{"formula": "SrCaAsBr", "sg": "R3m", "xc": "r²SCAN", "average volume per atom [Å3/atom]": 30.8}
{"formula": "PtPd₂", "sg": "I4/mmm", "xc": "EAM (force field)", "average volume per atom [Å3/atom]": 14.7}
{"formula": "CoPt₂NiSi₂", "sg": "R3m", "case": "biaxially strained by +1.5% in the (0001) plane", "xc": "optB88-vdW", "average volume per atom [Å3/atom]": 14.2}
{"formula": "ordered Na₀.₅Rb₀.₅BiS₂", "sg": "C2", "xc": "r²SCAN", "average volume per atom [Å3/atom]": 29.4}